First-principles data

At the HSE06 hybrid DFT level, LaMn2SiN (space group Cmcm) (+1.5% uniaxial strain along [100], other dimensions held) shows a magnetization M of 0.00 μB/atom.